Calculated properties

(001)-oriented silicon with a chemisorbed hydrogen adlayer (2×1 reconstruction), reaction CH3(g) + H* → CH4(g) (abstraction by a radical) at a surface Ge atom next to Ge, in-plane supercell area of 2.36 nm² | HSE06-D3(BJ)//r2SCAN+rVV10 (remark: r2SCAN+rVV10 missed its lab check on barriers) | activation energy E_a measured from the adsorbed state: 0.05 eV | relative energy of the TS (separated reactants = 0): -0.12 eV | ΔE‡_rev (adsorbed products → TS): 1.60 eV | overall activation energy (maximum energy increase from any state to any later state, including desorption): 0.16 eV